We ran RPBE on CuNb$_{3}$O$_{8}$ in P2$_{1}$/c, monoclinic and found that its calculated band gap is 0.9 eV. When it is measured, the band gap is 1.3 eV (300 K).
We ran vdW-DF-cx on OZn and found that its calculated band gap is 0.8 eV. As measured, it has a band gap of 3.3 eV (298 K).